First-principles data

Compound; Symmetry; System; Theory; Remark; Result; observed
HfSn2GeN4; Cm, no. 8; +3% strain applied along the [010] axis; r2SCAN; -; static dielectric constant 19.9; -
AlSc4Mg3; P4/mmm, no. 123; -; LDA; -; volume 21.0 Å³ per atom; -
Ir7Ga; Fm-3m; -; MS-B86bl; -; density of states within about 0.2 eV of the Fermi level 0.917 states/eV per atom; -
GeSb2S4; R-3m, no. 166; -; DD-RSH-CAM; -; calculated smallest direct gap 0.610 eV; -
SnAg4Mg; F-43m, no. 216; -; MACE-MPA-0 (machine-learned potential); -; "longitudinal speed of sound in a polycrystal 3.338 km/s; transverse speed of sound in a polycrystal 1.535 km/s; elastic Debye temperature 187.9 K"; -
Cu2O; Pn-3m; -; HSE06; -; calculated band gap 1.96 eV; band gap 2.02 eV
InSeH; P-1, no. 2; keeping the AuSeH lattice; rVV10; without LO-TO splitting; highest zone-center phonon frequency 3976 cm⁻¹; -
Ga2BaB2O7; R32, no. 155; -; HSE06; -; calculated smallest direct gap 5.768 eV; -